Within GGA-PBEsol, monoclinic CaLaAl2Si2 (space group C2/m, monoclinic) is found to have a density of states within about 0.4 eV of the Fermi level of 0.456 states/eV per atom, a shear modulus (Hill average) of 50.37 GPa, a Young's modulus (Hill average) of 121.2 GPa, a Poisson's ratio (Hill average) of 0.203, a longitudinal speed of sound in a polycrystal of 6.087 km/s and a transverse speed of sound in a polycrystal of 3.717 km/s.